Cu2PdZn3 in P4/mmm was studied in PBEsol, where its volume per atom equals 12.8 Å^3/atom.

Within GAM, ordered AlP0.25As0.5Sb0.25 in P-42m (ε_[110] = +1.2%, uniaxial) is found to have an elastic strain energy of 1.071 meV atom⁻¹ and an applied uniaxial stress (σ > 0 for tension) of 1.204 GPa.

Within vdW-DF, HfRuI2Br4 in C2/m is found to have a volume per atom of 35.5 Å^3/atom.

Within BEEF-vdW, CaPtAl2 in R3m (in the BaPtAl2 lattice) is found to have a computed energy band gap of 0.00 eV.

VMn3Ge2C2 in P3m1 was studied in r2SCAN, where its ΔH_f equals -0.21 eV per atom.

Within PBEsol, In3GaTeSe2S in Pm (remark: doubtful: it relaxed to a cell whose proportions differ from the given one's by over 8%) is found to have a mean high-frequency relative permittivity of 15.26 and a long-wavelength refractive index n_∞ averaged over polarisation directions of 3.907.

Within HSE06+D3, Zn2SCl2 in P-3m1 (remark: without LO-TO splitting) is found to have a highest Γ-point phonon frequency of 296 cm⁻¹.

Within DD-RSH-CAM, NaAg4Br5 in I4/mmm (biaxially strained by +1.6% in the (001) plane, cell otherwise fixed) is found to have a computed min. direct gap of 4.554 eV.

Within r2SCAN+rVV10, WTiMo2Te8 in Pmm2 (under an applied pressure of 1.5 GPa) is found to have a maximum first-shell W–neighbour separation r_max of 2.721 angstrom and a relative change in volume ΔV/V_0 of -3.966 %.

Within PBEsol, Sc2HfInC in P4/mmm is found to have an in-plane ρλ product of 22.91 10⁻¹⁶ Ω m², a ρλ figure of merit for c-axis transport of 17.71 10⁻¹⁶ Ω m², a polycrystalline Poisson's ratio ν (Hill average) of 0.189, a longitudinal wave velocity of the polycrystalline aggregate of 5.840 km s⁻¹, a transverse sound velocity v_t of the polycrystalline aggregate of 3.616 km s⁻¹ and a Debye temperature derived from elastic moduli of 452.9 K.

Within HSE06, ordered YCuGe0.5Sn0.5 in P3m1 is found to have a computed energy band gap of 0.00 eV.

Within PBEsol, nickel germanide in Pmmn (in the NiSi lattice) is found to have a softest optical mode frequency at q = 0 (negative if unstable) of 146.2 cm⁻¹.

Within r2SCAN, FeAg2Cu in P4/mmm is found to have a net magnetization of 0.76 μB/atom.

TlSnCl3 in R-3 was studied in MVS, where its hole eff. mass (directional harmonic avg.) equals 1.498 m_0.

Within HSE06, ordered In0.25Al0.75Sb in Cm is found to have a computed min. direct gap of 1.640 eV.

Within GLLB-SC, Tl3TeBr in C2/m (+3% biaxial strain in the (100) plane) is found to have a computed min. direct gap of 1.417 eV.